DFT results

crystal & space group & system & functional & remark & result \\
\hline
β-Ge3N4 & P63/m & +2.4% shear strain between [1-100] and [11-20] & GGA-PBEsol & - & energy relative to the unstrained cell 1.529 meV/atom; shear stress 1.633 GPa \\
WNi5Al4 & P4/mmm, No. 123 & biaxially strained by +3% in the (001) plane & GGA-PBEsol & doubtful & energy relative to the unstrained cell 13.51 meV/atom \\
Ir5Ni3 & I-4m2 & -1.6% biaxial strain in the (001) plane & CHGNet 0.3.0 (machine-learned potential) & - & energy relative to the unstrained cell 4.690 meV/atom; mean in-plane stress, positive in tension -4.010 GPa \\
TaP & I4_1md, No. 109 & uniaxially strained by -0.8% along [110] & LAK & - & energy relative to the unstrained cell 1.336 meV/atom; uniaxial stress, positive in tension -3.375 GPa \\
Cr4Al11 & P-1, No. 2 & uniaxially strained by +2.4% along [100] & MACE-MPA-0 (machine-learned potential) & - & energy relative to the unstrained cell 4.547 meV/atom; uniaxial stress, positive in tension 4.072 GPa \\
α-Li3Sb & - & +3.6% (0001) biaxial strain, out-of-plane dimension fixed & rSCAN & - & energy relative to the unstrained cell 12.41 meV/atom; mean in-plane stress, positive in tension 2.686 GPa \\
PbSi5 & Fmm2, No. 42 & uniaxially strained by -2% along [100] & SevenNet-0 (machine-learned potential) & - & energy relative to the unstrained cell 2.046 meV/atom; uniaxial stress, positive in tension -1.284 GPa \\
Ga7AlTeSe7 & P3m1, No. 156 & uniaxially strained by -1% along [1-100] & rev-vdW-DF2 & - & energy relative to the unstrained cell 0.702 meV/atom; uniaxial stress, positive in tension -0.814 GPa \\
1T-HfSe2 & P-3m1, No. 164 & +4.5% [1-100] uniaxial strain, lateral dimensions fixed & HSE06+D3 & doubtful: two programs disagree under rev-vdW-DF2 & energy relative to the unstrained cell 17.81 meV/atom \\
TaW7 & P4/mmm, No. 123 & biaxially strained by +1% in the (100) plane & GFN1-xTB (tight binding) & - & energy relative to the unstrained cell 6.153 meV/atom; mean in-plane stress, positive in tension 5.649 GPa \\
SrZrO3 & Pnma, No. 62 & biaxially strained by +2% in the (100) plane & GGA-PBEsol & - & energy relative to the unstrained cell 9.604 meV/atom; mean in-plane stress, positive in tension 5.457 GPa \\
In2Ga3AlAs6 & C222, No. 21 & +3% (001) biaxial strain, out-of-plane dimension fixed & TM & - & energy relative to the unstrained cell 19.01 meV/atom; mean in-plane stress, positive in tension 3.945 GPa \\
CaTi2O4 & Cmcm & +1% biaxial strain in the (001) plane, other dimensions held & PET-MAD-S 1.6 (machine-learned potential) & - & energy relative to the unstrained cell 2.607 meV/atom; mean in-plane stress, positive in tension 3.845 GPa \\
high-temperature hexagonal BaAl2O4 & - & uniaxially strained by -1.2% along [0001] & PET-MAD-S 1.6 (machine-learned potential) & - & energy relative to the unstrained cell 1.326 meV/atom; uniaxial stress, positive in tension -2.377 GPa \\
Ti2Pt3Ni3 & Pmmm & -1% uniaxial strain along [010] & r²SCAN & - & energy relative to the unstrained cell 1.119 meV/atom; uniaxial stress, positive in tension -2.396 GPa \\
alpha-tetrathiafulvalene (C6H4S4) & - & biaxially strained by +0.5% in the (001) plane & PET-OMAD-S+D3(BJ) (machine-learned potential) & - & energy relative to the unstrained cell 0.055 meV/atom; mean in-plane stress, positive in tension 0.140 GPa \\
LaY2B6 & R-3m, No. 166 & biaxially strained by +3% in the (0001) plane & PET-OMat-S (machine-learned potential) & - & energy relative to the unstrained cell 9.524 meV/atom; mean in-plane stress, positive in tension 2.413 GPa \\
Zn6S3Se2Te & R3m, No. 160 & shear strain of +1.5% between the [0001] and [1-100] directions & PET-OMat-S (machine-learned potential) & - & energy relative to the unstrained cell 0.381 meV/atom; shear stress 0.358 GPa \\
L12 NbRu3 & Pm-3m & -1.2% uniaxial strain along [110] & GGA-PBEsol & doubtful & energy relative to the unstrained cell 2.289 meV/atom \\
Sr3MoO6 & P21/c & +1% biaxial strain in the (100) plane & r²SCAN & - & energy relative to the unstrained cell 1.330 meV/atom; mean in-plane stress, positive in tension 1.621 GPa \\
rocksalt CdTe & Fm-3m, No. 225 & biaxially strained by -0.75% in the (111) plane & PET-MAD-S 1.6 (machine-learned potential) & - & energy relative to the unstrained cell 0.875 meV/atom; mean in-plane stress, positive in tension -0.672 GPa \\
RuCoNi2 & Imm2, No. 44 & uniaxially strained by -1.5% along [001] & PET-OMat-S (machine-learned potential) & - & energy relative to the unstrained cell 2.145 meV/atom; uniaxial stress, positive in tension -3.848 GPa \\
Al2B4As3PSb2 & Cm & -3% uniaxial strain along [010] & PET-OMat-S (machine-learned potential) & - & energy relative to the unstrained cell 8.567 meV/atom; uniaxial stress, positive in tension -5.015 GPa \\
KInS2 & Pna2_1, No. 33 & biaxially strained by +2% in the (100) plane & GGA-PBEsol & - & energy relative to the unstrained cell 4.111 meV/atom; mean in-plane stress, positive in tension 1.184 GPa \\